[HSE06] LaSb(110) surface (P4/mmm), slab thickness = 11.7 Å (remark: doubtful): WF = 3.50 eV
[r2SCAN+SOC] ordered Hf0.8Ti0.2Zn(101) surface (P4/mmm), slab thickness = 12.6 Å: WF = 3.98 eV
[r2SCAN+SOC] SrYZn2Ga2 (P-3m1), (11-20) surface, 8.9 Å film: WF = 3.57 eV
[N12] MnFe(11-20) surface (P-6m2), slab thickness = 7.3 Å (remark: doubtful): WF = 3.71 eV
[v2-sregTM] ZrNb2C2, (100) slab, about 10 Å thick, orientation given in the ordered crystal's axes, with germanium in place of the outermost carbon: WF = 4.59 eV
[r2SCAN] FeCoAl2(110) surface (Fm-3m), slab thickness = 10.0 Å (remark: doubtful): WF = 4.67 eV
[HSE06] AuCu5, (10-10) film, about 12 Å thick ({11-20} on the underlying hexagonal axes), with Zn for the outermost Cu: WF = 3.92 eV
[SOGGA] Sc5TiIn6(001) surface (Immm), slab thickness = 6.6 Å: WF = 3.74 eV
[r2SCAN] CoCu(10-11) surface (R-3m), slab thickness = 4.3 Å: WF = 4.66 eV
[PBEsol] PtPd5(11-20) surface (P-6m2), slab thickness = 5.4 Å: WF = 5.20 eV
[LDA] Mn3Co(0001) surface (P6_3/mmc), slab thickness = 7.8 Å: WF = 5.31 eV
[PBEsol] InTeS(110) surface (Cmcm), slab thickness = 11.3 Å: WF = 4.95 eV
[HISS] Y2PdGa(110) surface (P4/mmm), slab thickness = 9.9 Å: WF = 3.43 eV
[PBEsol] PtB, (100) slab, ~8 Å thick, outermost Pt replaced by Ni: WF = 5.10 eV
[HSE06] Rh2NiAl3(110) surface (P4/mmm), slab thickness = 4.2 Å: WF = 4.79 eV
[HSE06] MnGa12 (Im-3), (001) surface, 11.2 Å film (remark: doubtful): WF = 4.12 eV